First-principles data

formula	space group	theory	electron effective mass m* [m_e]
SnSiO4	F-43m	rSCAN	0.49